Simulation summary

ZnAgPd3 (#12), neutral Ag-on-Zn antisite defect (AgZn), calculated in a cell of 30 atoms by r2SCAN+D3(BJ) -> density of states within about 0.4 eV of the Fermi level 0.436 states/eV per atom
NiFe2 (001) surface (#63), 6.8 Å slab by PET-OMat-S (machine-learned potential) -> surface energy 2.41 J/m2